Simulation summary

* monoclinic ordered CuAlTe1.5S0.5 (C2, no. 5): r2SCAN+rVV10 shear elastic modulus 29 GPa, modulus of elasticity 77 GPa
* Pb3SnTe4 (R-3m): hybrid DFT (HSE06) calculated Eg^dir 0.89 eV